Simulation summary

Ca₂Zr₃O₈ [#12], Ca self-interstitial (Caᵢ), in the growth that favours it most / r2SCAN with HSE06 band edges (remark: further charges may be stable) / defect formation enthalpy with the Fermi energy at midgap: -1.75 eV
La₂SiO₄Se [#57], O monovacancy (VO), site 8e at 0.23 0.58 0.03 / r2SCAN with HSE06 band edges / luminescence band width at room temperature for capture of an electron by the defect with charge +2: 0.70 eV